Simulation summary

r²SCAN+U predicts that NiIrO4 (I41md) has a states at the Fermi level of 0.37 per eV per atom.
r2SCAN meta-GGA gives L12 AlCu3 a states at the Fermi level of 0.28 per eV per atom.
r2SCAN meta-GGA gives Ca2PdSi (P21/m) a states at the Fermi level of 0.28 per eV per atom.
r2SCAN meta-GGA predicts that CuLa3Zn2 (P4/mmm) has a states at the Fermi level of 0.96 per eV per atom.
r2SCAN meta-GGA predicts that Ir6MgP4 (P-6m2) has a states at the Fermi level of 0.43 per eV per atom.
r2SCAN meta-GGA predicts that GeRh3Sm2 (R-3m) has a states at the Fermi level of 0.52 per eV per atom.
r2SCAN meta-GGA predicts that Mg3Co7B2 (R-3m) has a states at the Fermi level of 0.36 per eV per atom.
r2SCAN meta-GGA predicts that CaNiRh2B (P4/mmm) has a states at the Fermi level of 0.52 per eV per atom.
r2SCAN meta-GGA predicts that Al3RuY3 (C2/m) has a states at the Fermi level of 0.63 per eV per atom.
r2SCAN meta-GGA gives C6Mn12Y (R-3m) a states at the Fermi level of 0.39 per eV per atom.
r2SCAN meta-GGA gives Hf2NiZn3 (Pmm2) a states at the Fermi level of 0.73 per eV per atom.
r2SCAN meta-GGA gives Ba2MgAg2 (C2/m) a states at the Fermi level of 0.65 per eV per atom.